{"formula": "interstitially incorporated H close to where an amorphous HfO2 film meets a single layer of WS2", "case": "0.4 Å into the monolayer WS2 from interface 2, bonded to 1 O at charge +1, bonded to 1 Hf at charge -1", "xc": "TASK", "remark": "one site in one model; one charge is only metastable; the same calculation in HSE06 missed its lab check", "trap level Et(+1/0) measured from EV of the WS2 monolayer [eV]": 4.20, "trap level Et(+1/-1) measured from EV of the WS2 monolayer [eV]": 2.60}